DFT results

Within HSE06, Mg3Si4O10(O2) [Cc] is found to have a calculated minimum direct band gap of 5.52 eV.
CdIn4P4S [#160] was studied in HSE06, where its calculated minimum direct band gap equals 1.30 eV.